Simulation summary

* orthorhombic LaTaN2O (Fmmm, #69), ε_biax = +1.5% in the (001) plane, all other strains zero: DFT (r2SCAN) conduction-band effective mass 0.38 m_e